Compound & Space group & Case & Theory & Remark & Result \\
\hline
a Si vacancy with N in place of C beside it near the interface of nitrided SiO2 on the polar faces of 4H-SiC & - & 3.2 Å into the 4H-SiC from interface 1, the Si face, (0001), of 4H-SiC against nitrided SiO2 & HSE06 & one site in one model; includes a wider rearrangement of the stack; a broken-symmetry spin state; this method missed its lab check & thermodynamic transition level ε(+1/0) relative to the 4H-SiC valence band maximum 0.80 eV \\
lone Pt adatom at a square-microfaceted A step on Pd(111) & - & - & PBEsol & the adatom is metastable, as it's lower once it enters or rearranges the surface & nearest-neighbour distance to Pd at the foot of the step 2.56 angstrom; Bader charge at the foot of the step -0.16 e; magnitude of the Hirshfeld-partitioned spin moment at the step foot 0.00 μB \\
indium monophosphide & - & (Sn_In–C_P) defect complex, charge 0, atom: C with 1 Sn at 2.18 Å and 3 In at 2.27 Å, part of the defect & HSE06 ΔSCF on r2SCAN geometries & such values missed their lab check; one k-point can split like atoms by about 0.3 eV & C 1s core-level shift with respect to C_P in the -1 charge state 0.66 eV \\
amorphous mixed oxide of indium, gallium and zinc in the atomic proportions 1:2:1 & - & Zn atom (bonded to 5 O; to 4 O without the defect; 3.91 Å from the defect) at an O vacancy (charge +2; the missing O was bonded to 2 Ga and 2 Zn; nearest metals Ga at 2.1 Å, Zn at 2.2 Å, Zn at 2.5 Å, Ga at 2.6 Å and Ga at 3.4 Å) & LAK on r2SCAN geometries & such values missed their lab check; a learned potential made the glass & ⁶⁷Zn C_Q -24.2 MHz \\
gas-phase proton-transfer reaction SnCl₂ + CH₃SH → Sn(CH₃S)Cl + HCl & - & - & r2SCAN-D4//ωB97X-D3(BJ) & the same calculation in ωB97M-V missed its lab check on activation energies; the saddle lies below the separated products & enthalpic barrier at 298 K from infinitely separated reactants along the singlet reaction path -5.7 kJ/mol \\
gas-phase abstraction Mo((CH3)3CN)2(N(CH3)2)2 + H → Mo((CH3)3CN)2(CH3NCH2)(N(CH3)2) + H2 & - & - & PW6B95-D3(BJ)//ωB97X-D3(BJ) & the same calculation in ωB97M-V missed its lab check on activation energies & activation enthalpy ΔH‡ at 298 K for the doublet pathway from isolated reactants -1.2 kJ/mol \\
amorphous mixed oxide of indium, gallium and zinc in the atomic proportions 2:3:1 & - & O atom (neighbours In at 2.05 Å (which has 5 O), In at 2.08 Å (6 O), In at 2.13 Å (6 O)), defect-free, melt-quenched sample 5 & r2SCAN ΔSCF & not checked against measurements; a learned potential made the glass & oxygen 1s core-level binding energy minus its mean value in the film without defects -0.82 eV \\
θ-Al2O3 & C2/m & F on O's site next to F on O's site, in its lowest form at each charge & HSE06 & the pair may not be bound; not checked against measurements & minimum principal component of the elastic dipole tensor, charge state +2, Fermi level at the valence band maximum (positive for expansion) 1.1 eV; median eigenvalue of P_ij for q = +2 and E_F = E_v (positive = lattice expansion) 6.3 eV; largest principal value of the elastic dipole tensor in charge state +2 with the Fermi level at the VBM (positive for lattice expansion) 8.1 eV \\
clean Ta(110) surface & - & surface Ta atom (bonded to H and 10 Ta, and to C and N of the adsorbate; 0.1 Å above the adsorbate-free surface's top heavy atom) beside reacted SiMe2(NMe2)2 (split into C4H12NSi (on Ta), C2H5N (on Ta) and H (on Ta)), surface coverage 0.81 nm⁻² & r2SCAN ΔSCF on r2SCAN+rVV10 geometries & its lab check passed, but had no case like this; other products may be lower & Ta 4f7/2 BE (vs. E_F, one-point calibration to experiment) 22.20 eV; ΔE_B(Ta 4f7/2) relative to the substrate line 0.63 eV; initial-state contribution to the substrate-referenced tantalum 4f7/2 binding-energy shift 0.69 eV; Ta 4f7/2 core-level shift from the substrate line (final-state part only) -0.06 eV \\
isolated Bi adatom on H-terminated Si(100)-(2×1) (one H per dimer atom) & - & - & rev-vdW-DF2 & the same calculation in r2SCAN+rVV10 missed its lab check on metal adatoms & adsorption energy relative to the free atom (negative = bound) -1.956 eV \\
zinc-blende GaP & F-43m & Zn on Ga's site next to interstitial H, charge -1, spin 1/2, about Cs symmetry, nucleus: Ga with 4 P at 2.37 to 2.58 Å, with the most spin & PBEsol on HSE06 geometries & this charge is never the stable one; the isotropic part lacks core polarization & gallium-69 contact hyperfine constant 1478 MHz; dipolar hyperfine coupling T(⁶⁹Ga) (A∥ = A_iso + 2T) 48.5 MHz \\
BHF(ads) → BF(ads) + H(ads) on the Ir(100) surface & - & - & harmonic transition-state theory on RPBE//rev-vdW-DF2 & the saddle is mainly another motion than the bond's breaking & log10(k_1/s⁻¹), forward step, T = 200 °C 12.2; log10(k_1/s⁻¹), forward step, T = 300 °C 12.2; log10(k_1/s⁻¹), forward step, T = 400 °C 12.2; log₁₀(k_−1/s⁻¹), reverse step, per site with θ = 1 for each reacting adsorbate, T = 300 °C -2.0 \\
molybdenum monophosphide & P6̄m2, no. 187 & Sc impurity, chemical potentials bounded by the elemental phases or spontaneous vacancy formation, competing compounds not considered & PBEsol on r2SCAN geometries & the same calculation in r2SCAN missed its lab check; this route is in doubt & equilibrium activation energy for diffusion by the Mo vacancy mechanism, relative to its most stable site (Mo-rich limit) 6.46 eV; Q (V_Mo mechanism, equilibrium, P-rich, from the most stable site) 4.93 eV \\
the reaction CH3CH2I* → CH3CHI* + H* on Mo(110) precovered with 10.7 CO per nm² & - & 1.12 nm² cell & harmonic transition-state theory on RPBE//rev-vdW-DF2 & the reactant is unbound in this method, so this means little & log10(k_1/s⁻¹), forward step, T = 200 °C -9.9; log10(k_1/s⁻¹), forward step, T = 300 °C -6.1; log10(k_1/s⁻¹), forward step, T = 400 °C -3.3 \\
the gas-phase ligand exchange Rh(CH3)Cl2 + Al(CH3)3 → Rh(CH3)2Cl + Al(CH3)2Cl & - & - & ωB97M-V//ωB97X-D3(BJ) & not checked against measurements & ΔH_r(T = 298 K) -111.6 kJ/mol; reaction Gibbs free energy (T = 100 °C, p = 1 bar) -110.1 kJ/mol; reaction Gibbs free energy (T = 200 °C, p = 1 bar) -110.2 kJ/mol; reaction Gibbs free energy (T = 300 °C, p = 1 bar) -110.5 kJ/mol; reaction Gibbs free energy (T = 400 °C, p = 1 bar) -110.8 kJ/mol \\
the reaction AlH3(N(CH3)3)* → AlH2(N(CH3)3)* + H* on Al/Ni-terminated NiAl(110) precovered with 3.7 (Cp) per nm² & - & 1.64 nm² cell & optB88-vdW//rev-vdW-DF2 & the same calculation in rev-vdW-DF2 missed its lab check on clean surfaces' barriers; the layer rearranges into a higher form than its reference, and a lower one may exist & activation barrier relative to the adsorbed reactant 0.12 eV; transition-state energy referenced to the vapour-phase reactant -1.12 eV \\
HNMe2 adsorbed on AlN(0001), with OH on three in four of the top Al atoms and H2O on the rest & - & non-dissociative adsorption, θ = 1.00 nm⁻² & ωB97M-V//r2SCAN+rVV10 & not checked against measurements; the slab has an unscreened polarization field; the surface is metastable, as it has a lower form; at best metastable, as a reacted form is lower in r2SCAN+rVV10 & E_ads (negative for stable adsorption) -0.57 eV \\
amorphous-phase In₂O₃ & - & O atom (bonded to 4 In at 2.11 to 2.23 Å), defect-free, melt-quenched sample 5 & HSE06 on r2SCAN geometries & such values missed their lab check; a learned potential made the glass & ¹⁷O quadrupole coupling constant (C_Q) -2.76 MHz \\
an extra O atom in amorphous TaB2 & - & in one cell, at the most stable site, with nearby atoms B 1.43, Ta 2.07, Ta 2.12, Ta 2.31 Å away, without zero-point energy & r2SCAN & not checked against measurements; a learned potential made the glass & lowest site solution energy per atom referenced to gaseous O₂ in its triplet state -2.52 eV \\
diamond (carbon) & - & Fe_C center, ground-state configuration in each charge state & DD-r2SCAN & - & minimum principal component of the elastic dipole tensor, charge state +1, Fermi level at the valence band maximum (positive for expansion) 22.1 eV; median eigenvalue of P_ij for q = +1 and E_F = E_v (positive = lattice expansion) 22.1 eV; largest principal value of the elastic dipole tensor in charge state +1 with the Fermi level at the VBM (positive for lattice expansion) 26.5 eV \\
clean Al(111) surface & - & F atom (in F4W; bonded to W, and to Al of the surface; one of 3 alike) of the adsorbed product of the step WF5* → WF4* + F* (earlier: WF6 dissociates at its bond to F), surface coverage 0.91 nm⁻² & PBEsol ΔSCF on r2SCAN+rVV10 geometries & its lab check passed, but had no case like this; not fully relaxed in its magnetic state; may be in another magnetic state; the product may have lower forms & F 1s BE (vs. E_F, one-point calibration to experiment) 685.63 eV \\
the aqueous cleavage of the Si-O bond of Si(OH)3-OH by acid hydrolysis with H3O⁺ & - & 1 further explicit water, etchant at 1 mol/L, associative path & PBE0-D3(BJ)/SMD//B3LYP-D4 & this method missed its lab check; in ωB97M-V/SMD it lies below a neighboring minimum, so is no barrier from that side; with so few waters the separated reactants lie too high, so the etchant seems too reactive & activation free energy ΔG‡ from the isolated reactants to TS1 at 25 °C (H transfer with formation of the Si-O bond) 59.8 kJ/mol; ΔG(separated reactants → TS2) for Si–O bond cleavage with transfer of hydrogen at 25 °C 59.6 kJ/mol \\
cubic Y2O3 & Ia-3 & Hf on Y's site next to Zr on Y's site, charge +1, spin 1/2, on the Y site with 6 O at a mean 2.28 Å and the Y site with 6 O at a mean 2.28 Å, about C1 symmetry, nucleus: Y with 6 O at 2.23 to 2.44 Å, 3.82 Å from the atom with the most spin & HSE06 & hardly checked against measurements for such a metal; the isotropic part lacks core polarization & A_iso(⁸⁹Y) -20.0 MHz; anisotropic ⁸⁹Y hyperfine parameter b (A∥ = a + 2b) -2.61 MHz \\
germanium & - & Hᵢ center, at the measured lattice, charge 0, spin 1/2, about D3d symmetry, nucleus: Ge with 4 Ge at 2.43 to 2.45 Å, 3.71 Å from the atom with the most spin, mean of 6 alike & PBEsol on HSE06 geometries & this charge is never the stable one; probably depends on the cell's size & site spin magnetisation (Voronoi-cell integration) 0.008 electrons \\